First-principles data

harmonic transition-state theory on rev-vdW-DF2 run on reaction TiCpNCl3* → TiCpCl3* + N* on N/Ti-terminated TiN(100) (remark: this method missed its lab check on barriers; no saddle was found on the path) finished: log10 of the forward rate constant in s⁻¹ (200 °C) = -16.0, log10 of the forward rate constant in s⁻¹ (300 °C) = -10.8, log10 of the forward rate constant in s⁻¹ (400 °C) = -7.1
TASK on r2SCAN+rVV10 geometries run on a shorted capacitor of polar (Pca21) Hf0.5Zr0.5O2 (001) between O-ended RuO2(100) electrodes, 8 cation planes thick, ordered alloy, rutile RuO2 strained to fit the film, abrupt single-domain model, polarization counted from cubic fluorite, with 1/2 H added for each outermost cation at its top interface, at the top electrode (remark: the same calculation in r2SCAN+rVV10 missed its lab check; an electrode reconstructed; sensitive to spin; includes any change in the interface's bonding) finished: change in the electron barrier on polarization switching (pointing away from the electrode minus toward it) = 0.98 eV